When Ag2 As1 Cs4 P1 (space group Amm2) (+1.6% biaxial strain in the (100) plane) is calculated with r2SCAN, the direction-averaged hole mass mh (harmonic mean) is 1.288 m_0, the E_strain is 1.718 meV atom⁻¹ and the average of the two in-plane principal stresses (tension taken as positive) is 0.495 GPa.